Zn2STe [P3m1], +1.5% uniaxial strain along [0001] by Stillinger-Weber (force field) → energy relative to the unstrained cell 1.625 meV/atom, uniaxial stress, positive in tension 1.434 GPa
Cd3Hg2S4Te [Imm2], -1.5% biaxial strain in the (100) plane by DFT (r2SCAN) → energy relative to the unstrained cell 3.033 meV/atom, mean in-plane stress, positive in tension -1.176 GPa
ScAl3N4 [Amm2], -1.6% uniaxial strain along [010] by SOGGA → energy relative to the unstrained cell 1.979 meV/atom, uniaxial stress, positive in tension -3.472 GPa
ordered Sc$_{0.75}$In$_{0.25}$N [I4/mmm, No. 139], uniaxial strain ∥ [001]: +2% by PET-OMAD-S (machine-learned potential) → energy relative to the unstrained cell 3.693 meV/atom, uniaxial stress, positive in tension 5.083 GPa